DFT results

ωB97X-D3(BJ) gives gaseous RhH(SH)Cl3 (remark: a species has a lower, rearranged form) a dipole moment of 3.61 D.
ωB97X-D3(BJ) gives gaseous Sc(HCOO)(MeCp)2 a dipole moment of 0.12 D.
ωB97X-D3(BJ) predicts that gaseous Mo(CH3C(CH2)(CH3)N)((CH3)3CN)Cl2 (remark: a species has a lower, rearranged form) has a dipole moment of 5.01 D.
ωB97X-D3(BJ) gives gaseous Hf(CH3O)3(HCOO) a dipole moment of 0.76 D.
ωB97X-D3(BJ) predicts that gaseous NiHBrCl2 (remark: spin-contaminated; a species has a lower, rearranged form) has a dipole moment of 0.53 D.
ωB97X-D3(BJ) gives gaseous TiH2F2 a dipole moment of 0.52 D.
ωB97M-V without VV10//ωB97X-D3(BJ) gives gaseous Zr(OMe)4(PH3) (name: tetramethoxo(phosphine)zirconium) a dipole moment of 1.71 D.
rev-vdW-DF2 predicts that gaseous Mg4(OiPr)4(Me)4 (from the P2/c polymorph, 2 formula units per primitive cell) has a dipole moment of 0.01 D, a lowest harmonic frequency ω$_{min}$ of 44 cm⁻¹, an average Mg–C bond length of 2.104 Å, an average Mg–O bond length of 2.065 Å and a mean Mg–Mg distance across the bridging ligands of 3.037 Å.
ωB97X-D3(BJ) predicts that gaseous Cu(CH3N(CH3)NH)(dmap) (dmap: 1-dimethylamino-2-propoxide) has a dipole moment of 3.01 D.
rev-vdW-DF2 predicts that gaseous Fe(C8H7)(C5H5) (C8H7 has SMILES CC#Cc1ccc[cH-]1) (from the P-1 polymorph, 4 formula units per primitive cell) has a dipole moment of 0.39 D and an average Fe–C bond length of 2.034 Å.
rev-vdW-DF2 gives gaseous Cr(C4H7)(C5H5)(CO)2 (C4H7 has SMILES C=C([CH2-])C) (from the crystal with space group P21/c, 4 formula units per primitive cell) a dipole moment of 4.51 D, a lowest harmonic frequency ω$_{min}$ of 28 cm⁻¹ and an average Cr–C bond length of 2.121 Å.
rev-vdW-DF2 gives gaseous BiNi(thd)2(hfac)3 (from the crystal with space group P21/c, 4 formula units per primitive cell, an ordered model of a disordered crystal) a dipole moment of 12.90 D, an average Ni–O bond length of 2.018 Å and an average Bi–O bond length of 2.414 Å.
ωB97M-V without VV10//ωB97X-D3(BJ) predicts that gaseous Y(allyl)3 (name: tris(allyl)yttrium) has a dipole moment of 0.19 D.
ωB97X-D3(BJ) gives gaseous RhH(EtCp)(PH2) a dipole moment of 2.78 D.
scalar-relativistic r2SCAN predicts that the Lu–Hg pair (neutral atoms, isolated) (lowest-lying state found, taken as positive with the positive pole at Hg) has a μ at 2.8 Å separation of -0.84 D.
rev-vdW-DF2 predicts that gaseous Pt(C9H12F6NO2)2 (C9H12F6NO2 has SMILES COCCN=C(C)CC([O-])(C(F)(F)F)C(F)(F)F) (from the crystal with space group P-1, 1 formula unit per primitive cell, hypothetical packing copied from the Pd analogue) has a dipole moment of 0.00 D, a lowest harmonic frequency ω$_{min}$ of 15 cm⁻¹, an average Pt–O bond length of 2.030 Å and an average Pt–N bond length of 2.021 Å.